First-principles data

r2SCAN run on CrRu₂Sb (Fm3̄m) finished: unscreened Drude plasma frequency ħω_p = 2.66 eV, lowest plasmon excitation energy = 9.11 eV, solar-weighted absorptance of an optically thick sample = 48 %, fraction of daylight transmitted by a 10-nm-thick film = 16 %, average interband ε₂ between 800 and 2500 nm = 18
r2SCAN run on La3Mg4Pd4 (Immm) finished: unscreened Drude plasma frequency ħω_p = 3.26 eV, smallest principal Drude plasma energy ħω_p = 2.85 eV, lowest plasmon excitation energy = 10.40 eV, quasi-static Q_LSPR (−ε1/ε2) at 633 nm = 0.56, solar-weighted absorptance of an optically thick sample = 37 %, fraction of daylight transmitted by a 10-nm-thick film = 35 %
r2SCAN run on MgPd7Sb2As2 (I4/mmm) finished: unscreened Drude plasma frequency ħω_p = 4.28 eV, smallest principal Drude plasma energy ħω_p = 3.28 eV, lowest plasmon excitation energy = 14.38 eV, quasi-static Q_LSPR (−ε1/ε2) at 633 nm = 0.54, solar-weighted absorptance of an optically thick sample = 32 %, fraction of daylight transmitted by a 10-nm-thick film = 23 %
r2SCAN run on Ti2AgN (Cmcm) finished: unscreened Drude plasma frequency ħω_p = 2.70 eV, smallest principal Drude plasma energy ħω_p = 1.95 eV, lowest plasmon excitation energy = 12.39 eV, quasi-static Q_LSPR (−ε1/ε2) at 633 nm = 0.13, solar-weighted absorptance of an optically thick sample = 42 %, fraction of daylight transmitted by a 10-nm-thick film = 26 %
r2SCAN+rVV10 run on Y₂N (R3̄m) finished: unscreened Drude plasma frequency ħω_p = 2.39 eV, smallest principal Drude plasma energy ħω_p = 0.41 eV, lowest plasmon excitation energy = 11.77 eV, solar-weighted absorptance of an optically thick sample = 56 %, fraction of daylight transmitted by a 10-nm-thick film = 51 %, spectral extent of optical hyperbolicity = 0.00 eV
r2SCAN run on ordered NbW₀.₂₅Mo₀.₇₅ (P4/mmm) finished: unscreened Drude plasma frequency ħω_p = 7.98 eV, smallest principal Drude plasma energy ħω_p = 7.62 eV, lowest plasmon excitation energy = 11.59 eV, quasi-static Q_LSPR (−ε1/ε2) at 633 nm = 0.19, solar-weighted absorptance of an optically thick sample = 32 %, fraction of daylight transmitted by a 10-nm-thick film = 21 %
r2SCAN run on Ca2Pt7 (R-3m) finished: unscreened Drude plasma frequency ħω_p = 3.76 eV, smallest principal Drude plasma energy ħω_p = 2.97 eV, quasi-static Q_LSPR (−ε1/ε2) at 633 nm = 0.55, solar-weighted absorptance of an optically thick sample = 33 %, fraction of daylight transmitted by a 10-nm-thick film = 23 %, spectral extent of optical hyperbolicity = 0.00 eV
r2SCAN run on Pt2ZnIn (P4/mmm) finished: unscreened Drude plasma frequency ħω_p = 6.52 eV, smallest principal Drude plasma energy ħω_p = 5.89 eV, lowest plasmon excitation energy = 14.04 eV, quasi-static Q_LSPR (−ε1/ε2) at 633 nm = 0.32, solar-weighted absorptance of an optically thick sample = 37 %, fraction of daylight transmitted by a 10-nm-thick film = 38 %
r2SCAN+rVV10 run on AuCu₂Cs₂Br₆ (C2/m) finished: unscreened Drude plasma frequency ħω_p = 1.61 eV, smallest principal Drude plasma energy ħω_p = 0.08 eV, lowest plasmon excitation energy = 19.04 eV, interband absorption onset energy = 0.55 eV, solar-weighted absorptance of an optically thick sample = 83 %, fraction of daylight transmitted by a 10-nm-thick film = 82 %
r2SCAN run on AuCu₂Hf (Pmmn) finished: unscreened Drude plasma frequency ħω_p = 4.26 eV, smallest principal Drude plasma energy ħω_p = 3.60 eV, lowest plasmon excitation energy = 6.53 eV, solar-weighted absorptance of an optically thick sample = 46 %, fraction of daylight transmitted by a 10-nm-thick film = 26 %, spectral extent of optical hyperbolicity = 0.00 eV
r2SCAN run on Pt₅Rh₇ (C2/m) finished: unscreened Drude plasma frequency ħω_p = 7.59 eV, smallest principal Drude plasma energy ħω_p = 7.32 eV, quasi-static Q_LSPR (−ε1/ε2) at 633 nm = 1.2, solar-weighted absorptance of an optically thick sample = 17 %, fraction of daylight transmitted by a 10-nm-thick film = 12 %, spectral extent of optical hyperbolicity = 0.00 eV
r2SCAN run on Zn₅AgY₆ (Cmmm) finished: unscreened Drude plasma frequency ħω_p = 3.46 eV, smallest principal Drude plasma energy ħω_p = 3.16 eV, lowest plasmon excitation energy = 12.50 eV, solar-weighted absorptance of an optically thick sample = 47 %, fraction of daylight transmitted by a 10-nm-thick film = 30 %, spectral extent of optical hyperbolicity = 0.00 eV
r2SCAN run on GaZnMg₃ (C2/m) finished: unscreened Drude plasma frequency ħω_p = 6.57 eV, smallest principal Drude plasma energy ħω_p = 5.41 eV, lowest plasmon excitation energy = 12.10 eV, quasi-static Q_LSPR (−ε1/ε2) at 633 nm = 0.45, solar-weighted absorptance of an optically thick sample = 23 %, fraction of daylight transmitted by a 10-nm-thick film = 12 %
r2SCAN run on Tm₅Si₃C (P6₃/mcm) finished: unscreened Drude plasma frequency ħω_p = 2.17 eV, smallest principal Drude plasma energy ħω_p = 1.35 eV, lowest plasmon excitation energy = 15.45 eV, solar-weighted absorptance of an optically thick sample = 52 %, fraction of daylight transmitted by a 10-nm-thick film = 29 %, spectral extent of optical hyperbolicity = 0.00 eV
r2SCAN run on PdMgSc₂ (P4/mmm) finished: unscreened Drude plasma frequency ħω_p = 3.81 eV, smallest principal Drude plasma energy ħω_p = 3.39 eV, lowest plasmon excitation energy = 11.71 eV, quasi-static Q_LSPR (−ε1/ε2) at 633 nm = 0.24, solar-weighted absorptance of an optically thick sample = 42 %, fraction of daylight transmitted by a 10-nm-thick film = 35 %
r2SCAN run on HfAgZn (P-6m2) finished: unscreened Drude plasma frequency ħω_p = 5.14 eV, smallest principal Drude plasma energy ħω_p = 3.61 eV, lowest plasmon excitation energy = 13.65 eV, quasi-static Q_LSPR (−ε1/ε2) at 633 nm = 0.51, solar-weighted absorptance of an optically thick sample = 38 %, fraction of daylight transmitted by a 10-nm-thick film = 22 %